Computed values

Formula & Symmetry & Case & Method & Remark & Result & lab value \\
\hline
monoclinic GaAlBNAs$_{2}$ & Cm, no. 8 & - & DFT (r2SCAN) & doubtful: the cell and its end members may not have kept one structure & ΔE$_{mix}$ vs. P3m1 GaB$_{2}$NAs$_{2}$ and P3m1 GaAl$_{2}$NAs$_{2}$ 91.51 meV per atom & - \\
tetragonal KScO$_{2}$ & P4/nmm, no. 129 & - & hybrid DFT (HSE06) & - & theoretical minimum direct band gap 5.174 eV & - \\
AgCuHgPbSe4 & I-4 & - & r2SCAN+SOC & doubtful: it includes the strain energy of another functional's geometry & enthalpy of formation -0.24 eV per atom & - \\
FeGe2 & Fmmm & - & DFT (r2SCAN) & - & magnetization M 0.00 μ_B/atom & - \\
orthorhombic Ba$_{3}$SrZnCd & Amm2, no. 38 & - & DFT (r2SCAN) & - & mass per unit volume 4.275 g/cm3; ⟨d$_{NN}$⟩ 3.506 angstrom; unit-cell edge length a 5.911 angstrom; cell parameter along the b axis 5.891 angstrom; unit-cell parameter c 15.11 angstrom; mean Ba–neighbor distance (9 nearest neighbors) 3.867 angstrom & - \\
orthorhombic ZnTe & Pnma, no. 62 & - & PET-MAD-S 1.6 (machine-learned potential) & doubtful: it relaxed to a cell whose proportions differ from the given one's by over 8% & mean κ$_{lat}$ (T = 300 K) 2.437 W m⁻¹ K⁻¹; average lattice thermal conductivity of the isotopically pure crystal at 300 K 2.462 W m⁻¹ K⁻¹ & ZnTe (F-43m): thermal conductivity = 0.18 W/(cm K) (300 K, lattice part) \\
Ba4S3Se & Pm-3m & - & PET-MAD-S 1.6+D3(BJ) (machine-learned potential) & - & G$_{H}$ 28.30 GPa; aggregate Young's modulus Y (VRH) 70.05 GPa; elastic modulus C$_{11}$ 102.0 GPa; elastic modulus C$_{12}$ 15.76 GPa; elastic modulus C$_{44}$ 21.21 GPa; Poisson's ratio ν$_{H}$ in the Hill approximation 0.238 & - \\
trigonal W$_{3}$S$_{2}$Se$_{4}$ & P3m1, no. 156 & - & r2SCAN+rVV10 & - & theoretical bandgap energy 0.00 eV & - \\
orthorhombic Nb$_{5}$Mo & Cmmm, no. 65 & - & WC & - & DOS within ~0.2 eV of E$_{F}$ 1.245 states/eV per atom & - \\
orthorhombic SrMg$_{2}$O$_{3}$ & Immm, no. 71 & - & DD-r2SCANH & - & theoretical minimum direct band gap 6.401 eV & - \\
chalcopyrite ZnSiN$_{2}$ & - & - & hybrid DFT (HSE06) & - & unit-cell edge length a 4.448 angstrom; unit-cell parameter c 8.289 angstrom; mass per unit volume 4.921 g/cm3; ⟨d$_{NN}$⟩ 1.820 angstrom; minimum first-shell coordination distance d$_{min}$ of Si 1.745 angstrom; d$_{max}$ from Si to its first coordination shell 1.745 angstrom & - \\
tetragonal YCu$_{3}$Ge & P4mm, no. 99 & using the YPt$_{3}$Ge cell parameters & DFT (r2SCAN) & - & DOS within ~0.2 eV of E$_{F}$ 0.565 states/eV per atom; intraband plasma frequency ω$_{p}$ (isotropic average) 4.683 eV; free-carrier plasma energy in the ab plane 4.593 eV; free-carrier plasma energy in the c direction 4.857 eV; direction-averaged ρλ 12.23 10⁻¹⁶ Ω m²; in-plane ρλ product 12.56 10⁻¹⁶ Ω m² & - \\
Ga4Al3NP6 & R3m & - & hybrid DFT (HSE06) & - & enthalpy of formation -0.52 eV per atom & - \\
CuAlSnSe4 & I-4 & - & hybrid DFT (HSE06) & - & mean atomic volume 25.4 Å3/atom & - \\
tetragonal Cu$_{2}$AlBSe$_{4}$ & I$\bar{4}$, no. 82 & uniaxial [001] strain of -3% & DFT (PBEsol) & - & E$_{strain}$ 3.551 meV per atom; uniaxial stress (+ tensile, − compressive) -1.937 GPa & - \\
rhombohedral Ba$_{3}$SeO$_{6}$ & R$\bar{3}$, no. 148 & - & rev-vdW-DF2 & doubtful: it includes the strain energy of another functional's geometry & enthalpy of formation -2.26 eV per atom & - \\
tetragonal Hg$_{5}$S$_{2}$Te$_{3}$ & I$\bar{4}$m2, no. 119 & - & hybrid DFT (HSE06) & - & theoretical bandgap energy 0.00 eV & - \\
FeSi-type PdAl & - & applied [110]–[001] shear of +0.75% & DFT (r2SCAN) & without LO-TO splitting & highest-frequency Γ mode without LO–TO splitting 341 cm^-1 & - \\
hexagonal CsRbY$_{2}$Se$_{4}$ & P$\bar{6}$m2, no. 187 & - & DFT (r2SCAN) & - & unit-cell edge length a 4.231 angstrom; unit-cell parameter c 16.32 angstrom; mass per unit volume 4.674 g/cm3; ⟨d$_{NN}$⟩ 3.050 angstrom & - \\
tetragonal LuInGa$_{2}$N$_{4}$ & I$\bar{4}$, no. 82 & - & DFT (r2SCAN) & - & hole effective mass (harmonic mean over directions) 1.556 m0 & - \\
Mg2Cd3Se2Te3 & Imm2 & at 2 GPa & B3PW91 & - & theoretical bandgap energy 2.35 eV & - \\
tetragonal LaLiBi$_{2}$ & P4/nmm, no. 129 & - & DFT (r2SCAN) & - & mean atomic volume 28.8 Å3/atom & - \\
W2STeSe2 & Cm & - & rVV10 & doubtful: it relaxed to a cell whose proportions differ from the given one's by over 8% & bulk modulus K 50 GPa & - \\
orthorhombic MoRuRhPt & Pmmm, no. 47 & - & DFT (r2SCAN) & - & enthalpy of formation -0.18 eV per atom & - \\